Simulation summary

RPBE + transition-state theory with r2SCAN vibrations run on Al6Re (Cmcm), stoichiometric crystal (remark: the same calculation in r2SCAN missed its lab check on diffusion in compounds; a lower path may exist) finished: activation energy for net-transport (not tracer) diffusion of Re along the b axis at 300 °C = 3.98 eV, log10 D_Re (cm²/s) at 100 °C, ∥ b, net transport, not tracer = -52.4, log10 D_Re (cm²/s) at 300 °C, ∥ b, net transport, not tracer = -33.6, log10 D_Re (cm²/s) at 400 °C, ∥ b, net transport, not tracer = -28.4